First-principles data

Within r²SCAN on HSE06 geometries, Zn(C) in cubic diamond (carbon) (charge 0, spin 1, about C2v symmetry, nucleus: C with 4 C at 1.50 to 1.56 Å, 1.5 Å from the atom with the most spin, mean of 2 alike) is found to have a net spin on the atom (in its Voronoi cell) of 0.011 electrons.

The adsorbed product of the step CCTBA → CO* + C11H10Co2O5* (CCTBA dissociates at its Co-C bond) on bare α-Al2O3(0001) (coverage 0.73 per nm²) was studied in r²SCAN on r²SCAN+rVV10 geometries (remark: the product may have lower forms), where its shift of the vacuum level by the adsorbate (relative to the adsorbate-free surface) equals -0.12 eV.

Ni solute in PtAl2 (platinum dialuminide) (space group Fm-3m) (element-rich limits at μi = μi(pure element) or where a vacancy formation energy reaches zero, other compounds neglected) was studied in RPBE on r²SCAN geometries (remark: the same calculation in r2SCAN missed its lab check), where its equilibrium activation energy of diffusion by Al vacancies, from its most stable site (Pt-rich) equals 1.57 eV and its equilibrium activation energy of diffusion by Al vacancies, from its most stable site (Al-rich) equals 5.39 eV.

ZnTe (F-43m) with Br on 3.12% of the Te sites (5.6×10²⁰ cm⁻³) (periodic array of neutral dopants, at the undoped r2SCAN+rVV10 lattice, no spin-orbit coupling) was studied in HSE06 on r²SCAN geometries (remark: not checked against measurements), where its number of free electrons per dopant equals 1 and its theoretical band gap of the undoped host equals 2.286 eV.

An In atom (bonded to 5 O; 3.30 Å from the defect) at an O vacancy holding two H (charge 0; as two H on metals; the missing O was bonded to 4 In; nearest metals In at 2.1 Å, In at 2.2 Å, In at 2.4 Å, In at 2.9 Å and In at 3.9 Å) in amorphous In2O3 was studied in LAK on r²SCAN geometries (remark: such values missed their lab check, which had only other elements; a learned potential made the glass), where its quadrupole coupling C_Q of ¹¹⁵In equals -119 MHz.

One impact of a neutral 50 eV Ne atom on fluorinated monoclinic HfO2(-111), with 18.3 F per nm² (incident along the normal, aimed at a point 0.1 Å from the highest Hf atom, on a line that passes 0.54 Å from F 1.8 Å above the top and 0.10 Å from Hf at the top, slab at 0 K, depths below the host's highest atom, negative above it) was studied in r²SCAN molecular dynamics (remark: one trajectory, not a mean), where its depth of the projectile (at 0.6 fs) equals -4.50 Å, its depth of the projectile (at 3.6 fs) equals -3.85 Å, its depth of the projectile (at 6.6 fs) equals -3.20 Å, its depth of the projectile (at 10 fs) equals -2.58 Å, its depth of the projectile (at 15.1 fs) equals -2.10 Å and its depth of the projectile (at 20.7 fs) equals -1.73 Å.

Within DD-PBE0 on HSE06 geometries, Ru(Zr) in monoclinic zirconium(IV) oxide (space group P21/c) (charge +1, spin 3/2, about C1 symmetry, nucleus: O with 1 Ru at 1.87 Å and 2 Zr at 2.15 to 2.23 Å, 1.87 Å from the atom with the most spin) is found to have an isotropic ¹⁷O hyperfine coupling a of -5.61 MHz, an axial ¹⁷O hyperfine coupling b (A∥ = a + 2b) of 6.57 MHz, a quadrupole coupling eQVzz/h of ¹⁷O of -4.53 MHz and a net spin on the atom (in its Voronoi cell) of 0.211 electrons.

Within r²SCAN, an O atom (bonded to 2 In and 1 Ga; 3.76 Å from the defect) at interstitial H (charge -1; as H on metal; nearest metals Ga at 1.6 Å, In at 2.3 Å, In at 2.9 Å, In at 3.5 Å and In at 3.6 Å) in a-In-Ga-O (cation ratio In:Ga = 2:1) (remark: not checked against measurements; a learned potential made the glass; usually not the lowest form at this charge; includes a lasting rearrangement of the glass; without the cell's charged background, about 0.2 eV higher per unit of positive charge; with the core hole its sign may differ) is found to have an initial-state O 1s binding-energy shift (relative to its element's mean in the defect-free film) of -0.26 eV and an initial-state O 1s binding-energy shift (relative to the same atom without the defect) of -0.16 eV.